Simulation summary

According to rev-vdW-DF2, atomic I adsorbed on Ni/Si-terminated NiSi(111) precovered with 1.9 acac per nm² (1.54 nm² cell, acac: acetylacetonate) has a shortest I–Si bond length between adsorbate and surface of 2.57 angstrom.